Computed values

ωB97X-D3(BJ) predicts that the metathesis reaction WH3Br2 + BH3 → WH4Br + BH2Br in the gas phase has a molar reaction entropy Δ_rS at T = 298 K and p = 1 bar of 19.5 J/(mol K) and a change in zero-point energy on reaction of -0.4 kJ mol⁻¹.

ωB97X-D3(BJ) gives the gas-phase ligand exchange Mo((CH3)3CN)2Cl2 + SiH3N(CH3)2 → Mo((CH3)3CN)2(N(CH3)2)Cl + SiH3Cl a molar reaction entropy Δ_rS at T = 298 K and p = 1 bar of -13.7 J/(mol K) and a change in zero-point energy on reaction of -1.1 kJ mol⁻¹.

ωB97X-D3(BJ) gives the gas-phase oxidative addition of Cl2 to Pt(CH3)2(CO)2 to form Pt(CH3)2Cl2(CO)2 a molar reaction entropy Δ_rS at T = 298 K and p = 1 bar of -158.3 J/(mol K) and a change in zero-point energy on reaction of 6.6 kJ mol⁻¹.

ωB97X-D3(BJ) predicts that the gas-phase oxidative addition Ir(EtCp)(CO) + CH4 → IrH(EtCp)(CH3)(CO) has a molar reaction entropy Δ_rS at T = 298 K and p = 1 bar of -167.0 J/(mol K) and a change in zero-point energy on reaction of 7.6 kJ mol⁻¹.

ωB97X-D3(BJ) predicts that the gas-phase protolysis Sc(MeCp)3 + CH3OH → Sc(CH3O)(MeCp)2 + MeCpH (MeCpH: 1-methylcyclopentadiene) has a molar reaction entropy Δ_rS at T = 298 K and p = 1 bar of 52.2 J/(mol K) and a change in zero-point energy on reaction of -4.8 kJ mol⁻¹.

ωB97X-D3(BJ) predicts that the homogeneous gas-phase silylation step WBr5 + SiHCl3 → W(SiCl3)Br4 + HBr has a molar reaction entropy Δ_rS at T = 298 K and p = 1 bar of -20.9 J/(mol K) and a change in zero-point energy on reaction of -6.8 kJ mol⁻¹.

ωB97X-D3(BJ) gives the metathesis reaction WH2Cl3 + AlH3 → WH3Cl2 + AlH2Cl in the gas phase (remark: a structure keeps a stray imaginary mode) a molar reaction entropy Δ_rS at T = 298 K and p = 1 bar of 4.2 J/(mol K) and a change in zero-point energy on reaction of 5.4 kJ mol⁻¹.

ωB97X-D3(BJ) gives the gas-phase reaction Mo(MeCp)(CO)(NO) + Si(CH3)(OSiH3)3 → Mo(Si(OSiH3)3)(MeCp)(CH3)(CO)(NO) (second reactant: a molecular model of a methyl; surface modeled: a low-k organosilicate) (remark: the path may end in a higher isomer of the product) a molar reaction entropy Δ_rS at T = 298 K and p = 1 bar of -206.9 J/(mol K) and a change in zero-point energy on reaction of 5.8 kJ mol⁻¹.